AlInSc2N4 in Cm, monoclinic | MACE-MPA-0+D3(BJ) (machine-learned potential) | formation enthalpy -1.30 eV per atom
rhombohedral Sb2Te3 in R-3m, Bi substituting for Te (3-fold site), 1 in 21 | r²SCAN+D3(BJ) | unit-cell edge length a 4.278 Å | doped-site bond distance d_avg, averaged over the 3 nearest neighbours 3.034 Å | ΔV/V (per-atom volumes) -0.949 %
ordered In0.5Ga0.5Te in R-3m, rhombohedral, (11-20) slab, film thickness 8.5 Å | BLYP | mean density of states in a window of roughly ±0.2 eV centred on E_F 0.386 states/eV per atom
SnCd4SiO8 in F-43m, cubic | PBEsol (remark: doubtful) | harmonic average of the effective mass of holes over crystal directions 1.262 m0